Calculated properties

Crystal, Space group, Functional, Calculated band gap with spin-orbit coupling [eV]
Pt6ZnSb, P4/mmm, r2SCAN meta-GGA, 0.00